Calculated properties

CoCa3C4 in C2/m, No. 12, under biaxial strain of +0.5% in the (100) plane / PET-OMat-S (machine-learned potential) (remark: doubtful: it relaxed to a cell whose proportions differ from the given one's by over 8%) / energy relative to the unstrained cell: 0.257 meV/atom / mean in-plane stress, positive in tension: 0.465 GPa
MoZnN2 in P63/mmc, No. 194, under biaxial strain of -0.5% in the (0001) plane / SevenNet-0 (machine-learned potential) / energy relative to the unstrained cell: 0.784 meV/atom / mean in-plane stress, positive in tension: -2.669 GPa
PtZr2S6 in P-3m1, No. 164, [1-100] axis strained uniaxially by +2% / rVV10 / energy relative to the unstrained cell: 3.521 meV/atom / uniaxial stress, positive in tension: 2.597 GPa
aluminum(III) oxide in Cmc21, No. 36, under biaxial strain of +2% in the (001) plane / DFT (PBEsol) / energy relative to the unstrained cell: 7.404 meV/atom / mean in-plane stress, positive in tension: 4.653 GPa